{"compound": "CrTiHfN3(0 1 0)", "space_group": "Imm2", "system": "film 6.5 angstroms in thickness", "method": "HSE03", "remark": "doubtful", "magnetic moment per atom [μB per atom]": 0.4}